alpha-Al2O3 [R-3c], Ge on Al's site next to Zr on Al's site, charge -1, spin 1/2, about C3 symmetry, nucleus: Al with 6 O at 1.79 to 1.99 Å, 2.99 Å from the atom with the most spin, mean of 3 alike
functional: HSE06 hybrid DFT
remark: the isotropic part lacks core polarization
isotropic ²⁷Al hyperfine coupling a: 4.10 MHz
axial ²⁷Al hyperfine coupling b (A∥ = a + 2b): 0.41 MHz

adsorbed Si₂H₆ on tetragonal WSi₂(112) (Si termination, Si precoverage 9.6 nm⁻²), 1.24 nm² cell
functional: rev-vdW-DF2
remark: the surface itself rearranges
longest Si-H bond length within the adsorbate: 1.50 Å
Si-Si bond length within the adsorbate: 2.35 Å

Sn-for-Ni substitution at the (011) twin boundary of MnP-structure NiSi, 1.51 solute atoms per nm²
functional: r2SCAN meta-GGA
shortest Sn-Ni distance: 2.58 Å
shortest Sn-Si distance: 2.60 Å
Bader charge of the Sn solute: 0.42 e
expansion normal to the boundary, relative to the clean one: 0.29 Å

aluminium nitride (AlN), carbon at the aluminum position, charge +2, Cs symmetry, atom: the defect's C, with 3 N as neighbours
functional: r2SCAN meta-GGA
single-atom (Einstein) wavenumber (stiffest axis, with all other atoms held): 952 cm-1
single-atom (Einstein) wavenumber (middle axis, with all other atoms held): 948 cm-1
single-atom (Einstein) wavenumber (softest axis, with all other atoms held): 740 cm-1